formula, symmetry, case, method, remark, quadrupole coupling eQVzz/h of ¹⁷O [MHz], net spin on the atom (in its Voronoi cell) [electrons]
monoclinic HfO2, "P2_1/c, monoclinic", "carbon–tin complex (C_{O}–Sn_{Hf}), charge +1, spin 1/2, on the O site with 3 Hf at a mean 2.08 Å, about C1 symmetry, nucleus: O with 3 Hf at 2.10 to 2.16 Å, 2.72 Å from the atom with the most spin", r2SCAN on HSE06 geometries, this charge is never the stable one, 1.14, 0.037